Simulation summary

LaLuY2O6 [Pm]
functional: PBEsol
static dielectric constant ε0: 20.7

AlInS2 [R-3m]
functional: HSE06
formation energy: -0.82 eV/atom

W2RhNi [Pmm2]
functional: optB86b-vdW
mean density of states in a window of roughly ±0.2 eV centred on EF: 0.681 states/eV per atom
mean Fermi velocity ⟨vF⟩: 4.302 10⁵ m/s

CsRbNaAlH6 [F-43m]
functional: HSE06
calculated Eg^dir: 3.636 eV

Lu3ScS3O4 [Amm2]
functional: MACE-MPA-0+D3(BJ) (machine-learned potential)
polycrystalline shear wave velocity: 2.551 km/s
Debye temperature (elastic): 343.0 K

CoIr3Ge4 [Pm]
functional: PET-OMat-S (machine-learned potential)
shear modulus (VRH average): 67.84 GPa
aggregate Young's modulus Y (VRH): 179.1 GPa
ω_max(Γ) of the simulation cell: 265.1 cm^-1
mixing enthalpy with respect to Pnma CoGe and Pnma IrGe: 6.368 meV per atom
Poisson's ratio from the Hill-averaged bulk and shear moduli: 0.320
longitudinal wave velocity of the polycrystalline aggregate: 4.537 km/s

Cs4H4SeS3 [Cm]
functional: PBEsol
remark: doubtful
direction-averaged hole mass mh (harmonic mean): 1.062 m_e

La2N [P4/mmm], with the lattice vectors of La2O
functional: r2SCAN
mean density of states in a window of roughly ±0.2 eV centred on EF: 0.707 states/eV per atom
mean Fermi velocity ⟨vF⟩: 4.888 10⁵ m/s
direction-averaged Drude plasma frequency: 5.098 eV
unscreened plasma energy in the basal plane: 5.217 eV
Drude ħω_p (c-axis component): 4.852 eV
orientation-averaged ρλ product: 11.54 10⁻¹⁶ Ω m²

Ta2PdSi2 [Immm]
functional: MS1
atomic volume: 14.9 A^3/atom

Mg4Hg2Se4TeS [Cm]
functional: PBEsol
atomic volume: 27.4 A^3/atom

LaHF2 [R3m]
functional: SCAN
remark: doubtful: it includes the strain energy of another functional's geometry
formation energy: -3.13 eV/atom

Ti2Ta3 [R-3m]
functional: PBEsol
atomic volume: 17.2 A^3/atom

YIn2GaN4 [Pm]
functional: PBEsol
calculated Eg^dir: 0.743 eV

Fe3Ge [Fm-3m], [111] axis strained uniaxially by +1.2%
functional: HSE06
remark: without LO-TO splitting
top zone-centre optical mode: 265 cm^-1

BeHg4Se5 [I-4], (001) biaxial strain, ε∥ = +2%, ε⊥ = 0
functional: r2SCAN
lowest q = 0 optical phonon frequency ν_opt (minus sign if imaginary): 22.32 cm^-1

CaInAlTe4 [P4/nbm]
functional: TM
remark: doubtful: it includes the strain energy of another functional's geometry
formation energy: -0.74 eV/atom